With LC-ωPBE-D3(BJ)/SMD//B3LYP-D4, we obtain for the aqueous cleavage of the B-O bond of B(OH)2-OPO(OH)2 (a cluster model of borophosphosilicate glass) by water (helped by H3PO4) (associative attack at 1 molar etchant, with 3 more water molecules included explicitly) (remark: this method missed its lab check; the change with temperature is unreliable) a log10(k_Eyring/s⁻¹) per bond at 80 °C with 1 mol/L etchant of 7.5 and a log10(k_Eyring/s⁻¹) per bond at 160 °C with 1 mol/L etchant of 6.9.
With r2SCAN-D4/SMD//B3LYP-D4, we obtain for the aqueous cleavage of the Si-O bond of Si(OH)3-OSiH3 (a cluster model of SiO2) by HF2⁻ (3 further explicit waters, etchant at 1 mol/L, associative path) (remark: this method missed its lab check; the change with temperature is unreliable) a log10(k_Eyring/s⁻¹) per bond at 80 °C with 1 mol/L etchant of 6.1.
Calculations on the aqueous cleavage of the Si-N bond of Si(OH)3-NH2 (a cluster model of silicon nitride) by acid hydrolysis with H3O⁺ (2 further explicit waters, etchant at 1 mol/L, associative path) with LC-ωPBE-D3(BJ)/SMD//B3LYP-D4 (remark: this method missed its lab check; the change with temperature is unreliable; ωB97M-V's Si-N barriers are far below those from measured etch rates) yield a log10(k_Eyring/s⁻¹) per bond at 80 °C with 1 mol/L etchant of 7.5 and a log10(k_Eyring/s⁻¹) per bond at 160 °C with 1 mol/L etchant of 8.6.
With ωB97M-V/C-PCM//B3LYP-D4, we obtain for the Si–N bond-breaking reaction between HCl and Si(NH2)2(OH)-NHSiH3 (silicon nitride in the cluster approximation) under aqueous conditions (explicit solvation by 3 extra waters, 1 molar etchant in preassociated form, associative channel) (remark: this method missed its lab check; the change with temperature is unreliable; probably overstates the barrier, as another protonated group would leave first; ωB97M-V's Si-N barriers are far below those from measured etch rates) a log₁₀(k_TST/s⁻¹) per bond (80 °C, [preassociated etchant] = 1 M) of -3.4.
With ωB97M-V/C-PCM//B3LYP-D4, we obtain for hydrolytic cleavage of the scandium–oxygen bond of the Sc2O3 model compound Sc(OH)2(H2O)-OSc(OH)2(H2O) by H2O in an aqueous medium (model with 3 extra explicit waters, bond hydrolysis in pure water) (remark: this method missed its lab check; the change with temperature is unreliable; the metal has fewer neighbors than in many solids, so may react far more easily than its film; the metal may hold too few waters; ωB97M-V's barriers on metals are below measured ones; forms with a further bridge, which can be much lower, were left out) a log10 k (Eyring, per bond, k in s⁻¹, 80 °C, pure water) of 5.7 and a log10 k (Eyring, per bond, k in s⁻¹, 160 °C, pure water) of 6.9.
Calculations on the aqueous oxidation of the Ge-Ge bond of Ge(GeH3)(SiH3)(OH)-GeH3 (a cluster model of SiGe) by HO2⁻ (3 extra explicit waters, c(etchant) = 1 mol/L, oxidation in one step) with ωB97M-V/C-PCM//B3LYP-D4 (remark: this method missed its lab check; the change with temperature is unreliable; ωB97M-V's barriers for Ge and SiGe are far above those from measured etch rates) yield a log10(k_Eyring/s⁻¹) per bond at 80 °C with 1 mol/L etchant of 1.0.
With r2SCAN-D4/SMD//B3LYP-D4, we obtain for the aqueous cleavage of the Sn-O bond of Sn(OH)3-OGa(OH)2(H2O) (a cluster model of an oxide of In, Ga, Zn or Sn, such as IGZO or ITO) by H2O2 (keeping its O-O bond) (3 further explicit waters, etchant at 1 mol/L, a path on which the metal first binds the new group) (remark: this method missed its lab check; the change with temperature is unreliable; the metal has fewer neighbors than in many solids, so may react far more easily than its film; the metal may hold too few waters; ωB97M-V's barriers on metals are below measured ones; forms with a further bridge, which can be much lower, were left out) a log10(k_Eyring/s⁻¹) per bond at 80 °C with 1 mol/L etchant of 5.6.
Calculations on the aqueous cleavage of the B-O bond of [B(OH)2F-OSiH3]⁻ (a cluster model of borosilicate glass) by water (helped by H3PO4) (microsolvated by 3 additional H2O, c(etchant) = 1 mol/L, dissociative path) with LC-ωPBE-D3(BJ)/SMD//B3LYP-D4 (remark: this method missed its lab check; the change with temperature is unreliable) yield a log10(k_Eyring/s⁻¹) per bond at 80 °C with 1 mol/L etchant of 6.2 and a log10(k_Eyring/s⁻¹) per bond at 160 °C with 1 mol/L etchant of 5.6.
With r2SCAN-D4/SMD//B3LYP-D4, we obtain for Ge-N cleavage by F⁻(aq) in Ge(OH)3-NHGe(OH)3 (oxidized Ge nitride surface, cluster model) (associative attack at 1 molar etchant, with 3 more water molecules included explicitly) (remark: this method missed its lab check; the change with temperature is unreliable) a log10(k_Eyring/s⁻¹) per bond at 80 °C with 1 mol/L etchant of 6.7.
Calculations on oxidative attack by aqueous H2SO5 on the Ge–H bond of the Ge model cluster GeH(GeH3)2-H (microsolvated by 3 additional waters, 1 M etchant with its components preassociated, oxidation in a single step) with PBE0-D3(BJ)/SMD//B3LYP-D4 (remark: this method missed its lab check; the change with temperature is unreliable; B3LYP-D4 and ωB97M-V disagree, so the saddle may be misplaced; ωB97M-V's barriers for Ge and SiGe are far above those from measured etch rates) yield a log₁₀(k_TST/s⁻¹) per bond (80 °C, [preassociated etchant] = 1 M) of -1.9 and a log₁₀(k_TST/s⁻¹) per bond (130 °C, [preassociated etchant] = 1 M) of -1.2.
With LC-ωPBE-D3(BJ)/SMD//B3LYP-D4, we obtain for the wet chemical oxidation of the Si-Ge bond in SiGe (cluster model SiH2(OH)-GeH3) by HO2⁻ in water (3 more waters included explicitly, 1 mol dm⁻³ etchant, oxidation proceeds stepwise) (remark: this method missed its lab check; the change with temperature is unreliable; ωB97M-V's barriers for Ge and SiGe are far above those from measured etch rates) a log10(k_Eyring/s⁻¹) per bond at 80 °C with 1 mol/L etchant of 5.0.
With ωB97M-V/C-PCM//B3LYP-D4, we obtain for the aqueous cleavage of the Si-N bond of Si(NH2)2F-NHSiH3 (a cluster model of silicon nitride) by acid hydrolysis with H3O⁺ (4 further explicit waters, etchant at 1 mol/L, associative path) (remark: this method missed its lab check; the change with temperature is unreliable; probably overstates the barrier, as another protonated group would leave first; ωB97M-V's Si-N barriers are far below those from measured etch rates) a log10(k_Eyring/s⁻¹) per bond at 80 °C with 1 mol/L etchant of 9.0 and a log10(k_Eyring/s⁻¹) per bond at 160 °C with 1 mol/L etchant of 8.3.
Calculations on the Ge–Ge bond-breaking reaction between OH⁻ and Ge(SiH3)2(OH)-GeH3, a cluster model for SiGe, in water (associative attack at 1 molar etchant, with 3 more water molecules included explicitly) with PBE0-D3(BJ)/SMD//B3LYP-D4 (remark: this method missed its lab check; the change with temperature is unreliable; ωB97M-V's barriers for Ge and SiGe are far above those from measured etch rates) yield a log10(k_Eyring/s⁻¹) per bond at 80 °C with 1 mol/L etchant of -2.4.
With r2SCAN-D4/SMD//B3LYP-D4, we obtain for the GeH2(OH)-TeGeH3 + H2O2 reaction in water (Ge–Te bond oxidation, cluster model of GeTe) (3 more waters included explicitly, 1 mol dm⁻³ etchant, oxidation proceeds stepwise) (remark: this method missed its lab check; the change with temperature is unreliable; B3LYP-D4 and ωB97M-V disagree, so the saddle may be misplaced) a log10(k_Eyring/s⁻¹) per bond at 80 °C with 1 mol/L etchant of 3.2.
Calculations on Si-F hydrolysis of Si(OSiH3)2(OH)-F (fluorinated SiO2 cluster model, aqueous, HF-assisted) (associative attack at 1 molar etchant, with 3 more water molecules included explicitly) with ωB97M-V/C-PCM//B3LYP-D4 (remark: this method missed its lab check; the change with temperature is unreliable) yield a log10(k_Eyring/s⁻¹) per bond at 80 °C with 1 mol/L etchant of -2.0.
With PBE0-D3(BJ)/SMD//B3LYP-D4, we obtain for the aqueous cleavage of the Si-H bond of Si(OSiH3)3-H (a cluster model of silicon's native oxide) by OH⁻ with N(CH3)4⁺ (explicit solvation by 3 extra waters, 1 molar etchant in preassociated form, associative channel) (remark: this method missed its lab check; the change with temperature is unreliable) a log₁₀(k_TST/s⁻¹) per bond (80 °C, [preassociated etchant] = 1 M) of 3.7.
With PBE0-D3(BJ)/SMD//B3LYP-D4, we obtain for the aqueous cleavage of the Zn-O bond of Zn(OH)(H2O)2-OIn(OH)2(H2O) (a cluster model of an oxide of In, Ga, Zn or Sn, such as IGZO or ITO) by oxalic acid (microsolvated by 3 extra waters, 1 mol/L etchant, metal binds the entering ligand first) (remark: this method missed its lab check; the change with temperature is unreliable; rough, as its top isn't a saddle; the metal has fewer neighbors than in many solids, so may react far more easily than its film; the metal may hold too few waters; ωB97M-V's barriers on metals are below measured ones; forms with a further bridge, which can be much lower, were left out) a log10(k_Eyring/s⁻¹) per bond at 80 °C with 1 mol/L etchant of 7.3.
Calculations on the Ge–Ge bond-breaking reaction between HF2⁻ and GeH(SiH3)2-GeH3, a cluster model for SiGe, in water (direct mechanism with no adduct intermediate, 3 additional explicit waters, etchant concentration 1 mol/L) with r2SCAN-D4/SMD//B3LYP-D4 (remark: this method missed its lab check; the change with temperature is unreliable; ωB97M-V's barriers for Ge and SiGe are far above those from measured etch rates) yield a log10(k_Eyring/s⁻¹) per bond at 80 °C with 1 mol/L etchant of -13.3.
With PBE0-D3(BJ)/SMD//B3LYP-D4, we obtain for the aqueous cleavage of the Hf-N bond of Hf(NH2)3-NHHf(NH2)3 (a cluster model of a nitrogen-rich nitride of Hf) by HF (3 further explicit waters, etchant at 1 mol/L, a path on which the metal first binds the new group) (remark: this method missed its lab check; the change with temperature is unreliable; the metal has fewer neighbors than in many solids, so may react far more easily than its film; the metal may hold too few waters; ωB97M-V's barriers on metals are below measured ones; forms with a further bridge, which can be much lower, were left out) a log10(k_Eyring/s⁻¹) per bond at 80 °C with 1 mol/L etchant of 6.4.
With r2SCAN-D4/SMD//B3LYP-D4, we obtain for the aqueous cleavage of the Ti-N bond of Ti(OH)3-NHTi(OH)3 (a cluster model of the oxidised surface of a nitride of Ti) by HO2⁻ (keeping its O-O bond) (microsolvated by 3 extra waters, 1 mol/L etchant, metal binds the entering ligand first) (remark: this method missed its lab check; the change with temperature is unreliable; a lower path may exist; the metal has fewer neighbors than in many solids, so may react far more easily than its film; the metal may hold too few waters; ωB97M-V's barriers on metals are below measured ones; forms with a further bridge, which can be much lower, were left out) a log10(k_Eyring/s⁻¹) per bond at 80 °C with 1 mol/L etchant of 8.2.
Calculations on the Si–H bond-breaking reaction of silicon with HF in aqueous media (cluster model: Si(SiH3)2(OH)–H) (associative attack at 1 molar etchant, with 3 more water molecules included explicitly) with DLPNO-CCSD(T)/CBS//B3LYP-D4 plus ωB97M-V/SMD solvation (remark: this method missed its lab check; the change with temperature is unreliable) yield a log10(k_Eyring/s⁻¹) per bond at 80 °C with 1 mol/L etchant of 0.1.
Calculations on hydrolytic cleavage of the yttrium–oxygen bond of the Y2O3 model compound Y(OH)F(H2O)-OY(OH)2(H2O) by H2O in an aqueous medium (model with 3 extra explicit waters, bond hydrolysis in pure water) with r2SCAN-D4/SMD//B3LYP-D4 (remark: this method missed its lab check; the change with temperature is unreliable; the metal has fewer neighbors than in many solids, so may react far more easily than its film; the metal may hold too few waters; ωB97M-V's barriers on metals are below measured ones; forms with a further bridge, which can be much lower, were left out) yield a log10 k (Eyring, per bond, k in s⁻¹, 80 °C, pure water) of 6.9 and a log10 k (Eyring, per bond, k in s⁻¹, 160 °C, pure water) of 7.6.
With PBE0-D3(BJ)/SMD//B3LYP-D4, we obtain for Si–C bond cleavage in the low-k organosilicate cluster model Si(OSiH3)3–CH3 by OH⁻ with N(CH3)4⁺ in aqueous solution (explicit solvation by 3 extra waters, 1 molar etchant in preassociated form, associative channel) (remark: this method missed its lab check; the change with temperature is unreliable) a log₁₀(k_TST/s⁻¹) per bond (80 °C, [preassociated etchant] = 1 M) of -8.5.
Calculations on Si–Cl bond scission by HF2⁻(aq) in the Si(SiH3)3–Cl cluster representing a halogen-etched Si surface (direct mechanism with no adduct intermediate, 3 additional explicit waters, etchant concentration 1 mol/L) with DLPNO-CCSD(T)/CBS//B3LYP-D4 plus ωB97M-V/SMD solvation (remark: this method missed its lab check; the change with temperature is unreliable; rough, as its top isn't a saddle) yield a log10(k_Eyring/s⁻¹) per bond at 80 °C with 1 mol/L etchant of 2.6.
With r2SCAN-D4/SMD//B3LYP-D4, we obtain for the aqueous cleavage of the Si-C bond of Si(OH)3-C≡CH (a cluster model of a low-k film, as made or after a plasma) by water (in neat water with 3 additional explicit waters, associative route) (remark: this method missed its lab check; the change with temperature is unreliable) a log10 k (Eyring, per bond, k in s⁻¹, 80 °C, pure water) of -3.2 and a log10 k (Eyring, per bond, k in s⁻¹, 160 °C, pure water) of -1.9.
Calculations on the SiF3-OGe(OH)3 + HF + H3O⁺ reaction (aqueous, Si-O cleavage, SiGe oxide cluster model) (explicit solvation by 3 extra waters, 1 molar etchant in preassociated form, associative channel) with LC-ωPBE-D3(BJ)/SMD//B3LYP-D4 (remark: this method missed its lab check; the change with temperature is unreliable) yield a log₁₀(k_TST/s⁻¹) per bond (80 °C, [preassociated etchant] = 1 M) of 4.8.
Calculations on OH⁻-induced splitting of Sn(OH)2F-OSn(OH)3 (SnO2 model cluster) at its Sn–O bond under aqueous conditions (microsolvated by 3 additional H2O, c(etchant) = 1 mol/L, bond hydrolysis) with ωB97M-V/C-PCM//B3LYP-D4 (remark: this method missed its lab check; the change with temperature is unreliable; the metal has fewer neighbors than in many solids, so may react far more easily than its film; the metal may hold too few waters; ωB97M-V's barriers on metals are below measured ones; forms with a further bridge, which can be much lower, were left out) yield a log10(k_Eyring/s⁻¹) per bond at 80 °C with 1 mol/L etchant of 5.8.
With LC-ωPBE-D3(BJ)/SMD//B3LYP-D4, we obtain for Si-Cl bond scission (SiO2 with Cl residue, cluster model: Si(OSiH3)3-Cl, etchant: OH⁻, solvent: water) (direct mechanism with no adduct intermediate, 3 additional explicit waters, etchant concentration 1 mol/L) (remark: this method missed its lab check; the change with temperature is unreliable) a log10(k_Eyring/s⁻¹) per bond at 80 °C with 1 mol/L etchant of 3.2.
With LC-ωPBE-D3(BJ)/SMD//B3LYP-D4, we obtain for the Ge(OH)3-SnH3 + H2O2 reaction in water (Ge–Sn bond oxidation, cluster model of GeSn) (3 more waters included explicitly, 1 mol dm⁻³ etchant, oxidation proceeds stepwise) (remark: this method missed its lab check; the change with temperature is unreliable) a log10(k_Eyring/s⁻¹) per bond at 80 °C with 1 mol/L etchant of -11.5.
Calculations on germanium–hydrogen bond cleavage by HF in aqueous media for germanium modeled as a GeH(GeH3)2–H cluster (direct mechanism with no adduct intermediate, 3 additional explicit waters, etchant concentration 1 mol/L) with LC-ωPBE-D3(BJ)/SMD//B3LYP-D4 (remark: this method missed its lab check; the change with temperature is unreliable; ωB97M-V's barriers for Ge and SiGe are far above those from measured etch rates) yield a log10(k_Eyring/s⁻¹) per bond at 80 °C with 1 mol/L etchant of -10.4.
Calculations on the reaction in which peracetic acid oxidizes the Si–Ge bond of the SiGe model cluster SiH(GeH3)F–GeH3 in water (3 more waters included explicitly, 1 mol dm⁻³ etchant, oxidation proceeds stepwise) with PBE0-D3(BJ)/SMD//B3LYP-D4 (remark: this method missed its lab check; the change with temperature is unreliable; ωB97M-V's barriers for Ge and SiGe are far above those from measured etch rates) yield a log10(k_Eyring/s⁻¹) per bond at 80 °C with 1 mol/L etchant of 1.9.
With LC-ωPBE-D3(BJ)/SMD//B3LYP-D4, we obtain for the aqueous cleavage of the Si-O bond of SiF-O at a corner of the cage Si4O6, whose other corners bear H (a cluster model of SiO2) by H3PO4 (associative attack at 1 molar etchant, with 3 more water molecules included explicitly) (remark: this method missed its lab check; the change with temperature is unreliable) a log10(k_Eyring/s⁻¹) per bond at 80 °C with 1 mol/L etchant of 5.7 and a log10(k_Eyring/s⁻¹) per bond at 160 °C with 1 mol/L etchant of 5.1.